DFT (r2SCAN) predicts that Pt2Co3Rh [No. 25] has an energy of formation of -0.06 eV per atom.